Simulation summary

compound; space group; case; theory; result
CaCl2; Pbca; -; r2SCAN; bulk modulus B 37 GPa
Bi6WO12; R-3; -; r2SCAN; "crystallographic density D_x 9.19 g/cm3; energy above the convex hull of competing phases 13 meV/atom; cohesive energy of the solid 4.47 eV atom⁻¹"
InN (indium mononitride); F-43m; interstitial fluorine; r2SCAN; "binding energy of an extra fluorine atom to the host lattice 0.93 eV; volume change on inserting one F atom 8.0 Å3; ΔM_tot of the cell on adding one F atom 0.00 Bohr magnetons"
CuY4S3; Cmmm; -; r2SCAN; "elongation of the Wulff shape 1; flatness of the Wulff polyhedron 1.02; Wulff area ratio A_{hkl}/A_total for the dominant form 65 %; average surface energy γ_avg of the Wulff particle 0.80 J/m^2; formation energy at a particle size of 5 nm -1.585 eV atom⁻¹; sphericity Ψ of the equilibrium particle shape 0.81"
Ag24Li7; Amm2; spin-unpolarized; r2SCAN; cell volume per atom 17.0 Å3/atom
ordered Sn0.125Ge0.875Te; R3m; -; QSGW with the vertex; E_g (QSGW with vertex corrections) 0.58 eV
Pt5Co24; I-43m; interstitial iron; r2SCAN; ΔM_tot of the cell on adding one Fe atom 3.01 Bohr magnetons
LaY15Si16; Cmm2; -; r2SCAN; total magnetic moment per atom 0.00 μB per atom
Ir2Ge3; R-3c; -; r2SCAN; "crystallographic density D_x 11.11 g/cm3; energy above the convex hull of competing phases 79 meV/atom; cohesive energy of the solid 5.42 eV atom⁻¹; DOS(E_F) 0.61 per eV per atom"
WTaTe4; Pmn2_1; -; HSE06; calculated band gap E_g 0.00 eV
TiTe3; P21/m; -; rev-vdW-DF2; total magnetic moment per atom 0.00 μB per atom
ZnSe (zinc monoselenide); -; interstitial oxygen; the study of a defect (r2SCAN, against HSE06's band edges); "ΔE_f of the defect at midgap under optimal growth conditions for its formation 1.80 eV; interstitial E_f at E_F = E_g/2 (elemental chemical potential) 0.23 eV"
Co2Na3SbO6; C2/m; -; r2SCAN; "crystallographic density D_x 5.08 g/cm3; cohesive energy of the solid 4.31 eV atom⁻¹"
Ca4CN4; Pnma; -; r2SCAN+rVV10; "elongation of the Wulff shape 1.048; flatness of the Wulff polyhedron 1.04; Wulff area ratio A_{hkl}/A_total for the dominant form 32 %; average surface energy γ_avg of the Wulff particle 0.98 J/m^2; formation energy at a particle size of 5 nm -0.933 eV atom⁻¹; sphericity Ψ of the equilibrium particle shape 0.91"
ZnNi6W; P4/mmm; -; r2SCAN; "crystallographic density D_x 11.08 g/cm3; energy above the convex hull of competing phases -20 meV/atom; cohesive energy of the solid 4.80 eV atom⁻¹; DOS(E_F) 0.14 per eV per atom"
AlHg2CuTe4; Pmn2_1; -; r2SCAN; total magnetic moment per atom 0.00 μB per atom